Computed values

Crystal; Symmetry; Case; Theory; Remark; Density of states within about 0.4 eV of the Fermi level [states/eV per atom]
monoclinic Ti-Rh-Ir compound Ti₃RhIr₈; #10; -; PBEsol; doubtful: two programs disagree under PBEsol; 0.736
trigonal Y-Pd-In-Al compound Y₃PdIn₂Al₃; #157; neutral H interstitial defect, 27-atom supercell; PBEsol; -; 0.339